DFT results

Compound	Case	Method	Remark	Thermodynamically stable charge state with E_F at the valence band maximum of amorphous Si₃N₄ [e]	Stable charge state at the CBM of amorphous Si₃N₄ [e]
near-interfacial C_i defect in a SiO₂/Si₃N₄ stack	1.3 Å into the amorphous SiO2 from interface 2, bonded to 1 N + 1 O + 1 Si at charge +2, bonded to 1 O + 2 Si at charge -2	r2SCAN	one site in one model; shallow levels aren't counted; the defect moves or rebonds away from this site	0.00	-2